{"compound": "one H2O molecule on free-standing monolayer h-BN with a ten-atom hole (two fused rings) whose 8 rim atoms each carry one H", "system": "the relaxed defect's two sides differ, and one is called the upper", "method": "rev-vdW-DF2 on r2SCAN+rVV10 geometries", "remark": "r2SCAN+rVV10 missed its lab check on the few such cases measured; bonds of the sheet break open; the molecule pulls one of the sheet's atoms from its place; H2 comes free of the sheet; one such state, which may not be the lowest", "energy relative to the free gas (dissociated) [eV]": -0.93}